Computed values

compound, symmetry, case, observed, theory, work function [eV]
Li3SnGe2(100), Cmmm, -, -, r2SCAN+rVV10, 3.97
Sr2Pd(010), Pnma, -, -, r²SCAN, 2.48
Sc2OS(0001), P63/mmc, -, -, r2SCAN+rVV10, 3.58
YGe3(111), Cmcm, -, -, DFT-LDA, 3.91
Hf3Ge(100), P42/n, -, -, r²SCAN, 3.62
CaIn4Pb4, I4/mmm, (001) surface, -, r²SCAN, 3.75
Zr6Ti2Re(010), C2/m, -, -, r²SCAN, 3.98
Hf3CN(11-23), R-3, -, -, r²SCAN, 3.95
Ga2Ge3Se, I-4m2, (001) surface, -, r2SCAN+rVV10, 5.09
Co4Sn6Te3S3, R-3, "(10-11) surface, no spin", -, r²SCAN, 4.40
V3SiC(130), Cmcm, -, -, r²SCAN, 4.61
RbAg2Au3, Cmmm, (221) surface, -, r²SCAN, 3.47
CoSn-type PtTl(10-13), -, -, -, r²SCAN, 4.24
Sc2AsTe(10-14), R-3m, -, -, r²SCAN, 3.64
Ba4Pd3Cu3(0001), R3m, -, -, r2SCAN+rVV10, 2.60
Zr4MoGe3, P-31m, (11-22) surface, -, r²SCAN, 3.81
C11b NbSi2, I4/mmm, (101) surface, NbSi2 (P6222): work function 4.18 eV (298 K), r²SCAN, 4.85
K2CuZnSb2, P-6m2, (11-22) surface, -, r2SCAN+rVV10, 3.62
niobium dioxide(103), I41/amd, -, -, r²SCAN, 2.79
ordered Hf0.5Zr0.5Ru(211), Fm-3m, -, -, r²SCAN, 3.41
CuAuBe2(210), Fm-3m, -, -, r²SCAN, 4.67
CoNiSi4(01-12), R-3m, spin polarization neglected, -, r²SCAN, 4.99
α-Zr5Si4(101), -, -, -, r²SCAN, 4.37
ordered MnGe0.25Si0.75(100), P21, -, -, r²SCAN, 4.43
RuAsP(110), Pmn21, -, -, r²SCAN, 4.90
WPt(111), Pmma, -, -, r²SCAN, 4.94
Mg3Pd6Sn(115), P4/mmm, -, -, GGA-PBEsol, 4.45
MgZn2-type ZrRu2(21-30), -, -, -, r²SCAN, 4.02
TaMo3, Imma, (011) surface, -, r²SCAN, 4.27
Ta3Re2B2(150), Cmmm, -, -, r²SCAN, 5.00
Zr2Si3(011), Pmmn, -, -, r²SCAN, 4.30
NaCaIn4N4(20-3), P2/m, -, -, r2SCAN+rVV10, 4.00